DFT results

r²SCAN+SOC run on WMoGeSi3 (P4/mmm), neutral silicon vacancy (VSi) (next to 4 Ge, 1 Mo, 1 Si and 4 W), calculated in a cell of 48 atoms finished: average DOS within approximately ±0.4 eV of the Fermi level = 0.253 states/eV per atom
DFT (r2SCAN) run on Y3IrPtAgIn3 (P3) finished: average DOS within approximately ±0.4 eV of the Fermi level = 0.524 states/eV per atom
DFT (r2SCAN) run on ZrTi2N4 (Cmcm), substitutional carbon on the nitrogen site (CN) (next to 2 Ti and 2 Zr), 1 out of 24 finished: average DOS within approximately ±0.4 eV of the Fermi level = 0.143 states/eV per atom
DFT (r2SCAN) run on Zr6RuIn (R-3) finished: average DOS within approximately ±0.4 eV of the Fermi level = 0.920 states/eV per atom
DFT (PBEsol) run on Pd4AuAl (C2/m), neutral gold vacancy (VAu), calculated in a cell of 36 atoms finished: average DOS within approximately ±0.4 eV of the Fermi level = 0.638 states/eV per atom
rMS-RPBEl run on BaPtIn3 (P4/nmm), neutral platinum vacancy (VPt), calculated in a cell of 30 atoms finished: average DOS within approximately ±0.4 eV of the Fermi level = 0.487 states/eV per atom
DFT-LDA run on CaPtGa5 (P4/mmm), Al substituting for Ga (12-fold site), 1 in 20 finished: average DOS within approximately ±0.4 eV of the Fermi level = 0.302 states/eV per atom
optB88-vdW run on Zr6NbMoC8 (C2/m), neutral niobium-on-zirconium antisite defect (NbZr) (site 3 of 3), calculated in a cell of 48 atoms finished: average DOS within approximately ±0.4 eV of the Fermi level = 0.269 states/eV per atom
hybrid DFT (HSE06) run on SrMg6Ga2 (P4/mmm), neutral magnesium vacancy (VMg) (site 3 of 3), calculated in a cell of 36 atoms finished: average DOS within approximately ±0.4 eV of the Fermi level = 0.355 states/eV per atom
hybrid DFT (HSE06) run on HfRhAl (Pnma), substitutional zinc on the aluminum site (ZnAl), 1 out of 8 finished: average DOS within approximately ±0.4 eV of the Fermi level = 0.330 states/eV per atom
DFT (r2SCAN) run on Hf4O (C2/c), substitutional tantalum on the hafnium site (TaHf) (14-fold site), 1 out of 24 finished: average DOS within approximately ±0.4 eV of the Fermi level = 0.536 states/eV per atom
SCAN run on Ba2Mg3Al (R-3m) finished: average DOS within approximately ±0.4 eV of the Fermi level = 0.772 states/eV per atom